Within r²SCAN, the complex of two aluminum atoms replacing two copper atoms in cubic copper (Cu) [Fm3̄m] (108-site supercell, 3.58 Å apart, on lattice sites 3.57 Å apart, sharing 4 host neighbours) is found to have a change in the relaxation volume on pairing of -0.2 Å³, a largest displacement of a host atom of 0.03 Å, a Bader charge of Al of 1.75 e, a shortest Al-Cu distance of 2.54 Å and a displacement of Al off the lattice site of 0.00 Å.
The H_i-S_Al defect pair (S off-center) in cubic aluminum (Al) [Fm3̄m] (108-site supercell, 4.40 Å apart, sharing 1 host neighbour, H beside 4 Al, S beside 4 Al) was studied in r²SCAN, where its change in the relaxation volume on pairing equals -0.5 Å³, its largest displacement of a host atom equals 0.14 Å, its Bader charge of H equals -1.16 e, its shortest H-Al distance equals 1.84 Å, its Bader charge of S equals -1.80 e and its shortest S-Al distance equals 2.38 Å.